Calculations on Ge$_{2}$Pb$_{2}$Sn (space group Imm2) with PET-MAD-S 1.6 (machine-learned potential) yield an incompressibility of 43 GPa.
With DFT-LDA, we obtain for As$_{3}$BrZn$_{2}$ (space group C2/c) an incompressibility of 58 GPa.
Calculations on ordered La$_{3}$Al$_{0.5}$In$_{0.5}$C (space group Fm$\bar{3}$m) with DFT (PBEsol) yield an incompressibility of 60 GPa.
With PET-OMAD-S (machine-learned potential), we obtain for ordered InP$_{0.8}$Sb$_{0.2}$ (space group Imm2) an incompressibility of 59 GPa.
With MACE-MPA-0 (machine-learned potential), we obtain for AlMg$_{2}$NbO$_{6}$ (space group R3) an incompressibility of 169 GPa.
Calculations on In$_{3}$LiMn$_{4}$Sn$_{4}$ (space group I4mm) with DFT (PBEsol) yield an incompressibility of 48 GPa.
Calculations on Si$_{2}$SrYZn$_{2}$ (space group P$\bar{3}$m1) with DFT (PBEsol) yield an incompressibility of 71 GPa.
Calculations on ordered Hf$_{0.5}$Zr$_{0.5}$Sb$_{0.5}$P$_{0.5}$ (space group R3m) with DFT (PBEsol) yield an incompressibility of 127 GPa.
Calculations on AuK$_{2}$P (space group Cmcm) with DFT-LDA yield an incompressibility of 30 GPa.
Calculations on Ni$_{4}$PdSr (space group P$\bar{6}$m2) with DFT (PBEsol) yield an incompressibility of 127 GPa.
With DFT (PBEsol), we obtain for AlHF2 (space group C2/c) an incompressibility of 34 GPa.
With SevenNet-0 (machine-learned potential), we obtain for AuIn$_{4}$Ni (space group P4/mmm) an incompressibility of 65 GPa.
With DFT (PBEsol), we obtain for AlIr$_{4}$Si$_{2}$SnSr$_{4}$ (space group I4mm) an incompressibility of 53 GPa.
With SevenNet-0 (machine-learned potential), we obtain for Al$_{7}$Sr$_{2}$Zn (space group P$\bar{4}$m2) an incompressibility of 50 GPa.
With SevenNet-l3i5 (machine-learned potential), we obtain for AuLaSnZn$_{2}$ (space group I4mm) an incompressibility of 66 GPa.
Calculations on MgZnO2 (space group P-4m2) with DFT (PBEsol) yield an incompressibility of 133 GPa.